Simulation summary

a vacuum-separated Hf₀.₅Zr₀.₅O₂ (011) slab containing 8 cation layers and constructed from the monoclinic structure (space group P21/c) (Hf and Zr ordered on alternate planes, bare slab biaxially strained by -1.5%) was studied in r2SCAN+rVV10 (remark: not checked against measurements), where its mean bond length of O bound to 2 cations (at the face with the higher vacuum level) equals 2.00 Å, its mean Bader charge of O bound to 2 cations (at the face with the higher vacuum level) equals -1.24 e, its mean bond length of O bound to 3 cations (at the face with the higher vacuum level) equals 2.12 Å and its mean Bader charge of O bound to 3 cations (at the face with the higher vacuum level) equals -1.32 e.